Computed values

Q: What does r²SCAN give for NaAg₂BiO₄ (P4/nmm, #129)?
A: The real permittivity ε′ at 633 nm is 3.1 and the optical dielectric constant (imaginary part, 633 nm) is 2.9.

Q: What does r²SCAN give for Rh₄Pd₂In₂C (P4/mmm, #123)?
A: The magnitude of e²qQ/h at the In site is 28.7 MHz, the highest nuclear quadrupole resonance frequency of indium is 4.78 MHz, the EFG V_zz (C) is -0.41 ×10²¹ V/m² and the C quadrupolar asymmetry parameter η_Q is 0.00.